First-principles data

We ran r²SCAN on C₂Hf₂NZr (space group P3m1) and found that its E_form is -1.45 eV/atom.
We ran r²SCAN on Rh3Pt12Cu (space group P4/mmm) and found that its E_form is -0.04 eV/atom.
We ran GGA-PBEsol on Au₂Pb₄Sr₃ (space group C2/m) and found that its E_form is -0.51 eV/atom.
We ran r2SCAN+SOC on PtRu₆ (space group R3̄m) and found that its E_form is 0.09 eV/atom.
When Cl₂I₄Rb₂Tc (space group C2/m) is calculated with r2SCAN+SOC (remark: doubtful: it includes the strain energy of another functional's geometry), the E_form is -1.13 eV/atom.
We ran HSE on In₂PtSc (space group I4/mmm) (remark: doubtful: it includes the strain energy of another functional's geometry) and found that its E_form is -0.72 eV/atom.
When Zr2Pd4ZnAl (space group P-3m1) is calculated with LDA (remark: doubtful: it includes the strain energy of another functional's geometry), the E_form is -0.75 eV/atom.
We ran r²SCAN on lithium antimony hexafluoride (LiSbF₆) (space group R3̄) and found that its E_form is -2.74 eV/atom.
When Cd₅Ga₂Mg (space group Amm2) is calculated with GGA-PBEsol, the E_form is 0.01 eV/atom.
We ran r²SCAN on trimanganese carbide (Mn₃C) (space group Pnma) (remark: doubtful: it includes the strain energy of another functional's geometry) and found that its E_form is 0.22 eV/atom. Experiment gives Mn3C (Pnma) a formation enthalpy of -3.6 kcal/mol (298 K).
When BaGa₂Si₂ (space group Cmcm) is calculated with LDA (remark: doubtful: it includes the strain energy of another functional's geometry), the E_form is -0.34 eV/atom.
When Cd₂S₃Se₂Zn₃ (space group Imm2) is calculated with PET-OMAD-S+D3(BJ) (machine-learned potential), the E_form is -0.68 eV/atom.
We ran LDA on MoS₄Ta (space group Pmma) and found that its E_form is -1.16 eV/atom.
When PdRuSc₂ (space group P4/mmm) is calculated with PET-MAD-S 1.6 (machine-learned potential), the E_form is -0.88 eV/atom.
We ran HSE on AgBa₂Si (space group R3m) (remark: doubtful: it includes the strain energy of another functional's geometry) and found that its E_form is -0.34 eV/atom.
We ran r2SCAN+SOC on Ga₂LaSr (space group P2₁/m) (remark: doubtful: it includes the strain energy of another functional's geometry) and found that its E_form is -0.60 eV/atom.